ScTaO<sub>4</sub> (P2<sub>1</sub>, #4), ε<sub>biax</sub> = +4.5% in the (100) plane, all other strains zero
functional: DFT (LDA)
remark: doubtful
mean electron effective mass: 2.37 electron masses

Al<sub>3</sub>InN<sub>4</sub> (Pm-3m, #221), under 9 GPa
functional: DFT (PBE)
mean electron effective mass: 0.37 electron masses

HfSiO<sub>4</sub> (I-4m2, #119)
functional: mBJ
remark: doubtful
mean electron effective mass: 1.35 electron masses

NbVO<sub>5</sub> (Cm, #8)
functional: rev-vdW-DF2
mean electron effective mass: 1.31 electron masses

InGaO<sub>3</sub> (C2/m, #12), under 16 GPa
functional: DFT (PBEsol)
mean electron effective mass: 0.21 electron masses

Sr2SnTiO6 (Pmm2)
functional: DFT (PBEsol)
remark: doubtful
mean electron effective mass: 1.04 electron masses

Hf<sub>2</sub>ZrO<sub>6</sub> (P-3m1, #164), fixed Hf<sub>2</sub>TiO<sub>6</sub> cell
functional: DFT (PBE)
mean electron effective mass: 0.85 electron masses

SnGeC<sub>6</sub> (P-42m, #111)
functional: GFN1-xTB (tight binding)
mean electron effective mass: 0.39 electron masses

monoclinic K<sub>2</sub>SnBr<sub>6</sub>, (001)-plane biaxial strain: -1%
functional: r²SCAN+rVV10
mean electron effective mass: 0.62 electron masses

LiNbO2 (P63/mmc), +1% biaxial strain in the (0001) plane
functional: DFT (PBEsol)
mean electron effective mass: 1.59 electron masses

ZnHfO<sub>3</sub> (Cm, #8)
functional: DFT (PBE)
mean electron effective mass: 0.37 electron masses

AlN, +3.6% [0001]/[11-20] shear strain
functional: DFT (LDA)
mean electron effective mass: 0.32 electron masses

perovskite SrTaNO<sub>2</sub>, (001)-plane biaxial strain: -2.4%
functional: DFT (PBEsol)
mean electron effective mass: 0.32 electron masses

Li<sub>2</sub>BaTa<sub>2</sub>O<sub>7</sub> (I4/mmm, #139), ε_[110] = +1.5%, uniaxial
functional: SCAN
mean electron effective mass: 0.45 electron masses

Ga<sub>3</sub>AlO<sub>6</sub> (Cm, #8)
functional: TASK
mean electron effective mass: 0.33 electron masses

W<sub>3</sub>MoSe<sub>6</sub>Te<sub>2</sub> (P3m1, #156), ε<sub>biax</sub> = +1.5% in the (0001) plane, all other strains zero
functional: rev-vdW-DF2
remark: doubtful
mean electron effective mass: 0.59 electron masses

beta-NaS (P63/mmc), at 2 GPa
functional: optB88-vdW
mean electron effective mass: 0.48 electron masses

Hf<sub>3</sub>ZrO<sub>8</sub> (P-4m2, #115), (100)-plane biaxial strain: +1.5%
functional: DFT (PBEsol)
mean electron effective mass: 0.99 electron masses

Y<sub>3</sub>Al<sub>4</sub>N<sub>7</sub> (C2/m, #12)
functional: DFT (PBE)
mean electron effective mass: 0.35 electron masses

PbBi<sub>2</sub>Se<sub>4</sub>, nanosheet, uniaxial strain of +3% in the sheet plane, transverse to the shortest primitive vector, no Poisson relaxation
functional: PW91
mean electron effective mass: 0.11 electron masses

YLuSi2O7 (C2/m), -1.5% biaxial strain in the (100) plane
functional: DFT (r2SCAN)
mean electron effective mass: 0.50 electron masses

B2NP (Pmm2), at 1 GPa
functional: DFT (LDA)
mean electron effective mass: 0.81 electron masses

ZnSiO<sub>3</sub> (Ibam, #72)
functional: DFT (PBEsol)
mean electron effective mass: 0.46 electron masses

H4MnO2BrCl (Cm), +0.5% uniaxial strain along [010]
functional: DFT (r2SCAN)
remark: doubtful
mean electron effective mass: 2.39 electron masses